DFT results

Q: What does PBEsol on HSE06 geometries give for a Pt substitutional neighboring a Se substitutional in silicon-I (charge +1, spin 1/2, about C1 symmetry, nucleus: Se with 3 Si at 2.43 Å and 1 Pt at 2.52 Å, part of the defect, 2.52 Å from the atom with the most spin) (remark: sensitive to the k-mesh; rough, as it's sensitive to the k-mesh; the isotropic part lacks core polarization; in a test radical the isotropic part was over 25% off the all-electron value)?
A: The ⁷⁷Se isotropic hyperfine constant a_iso is 379 MHz and the ⁷⁷Se dipolar hyperfine constant T (A∥ = A_iso + 2T) is 3.38 MHz.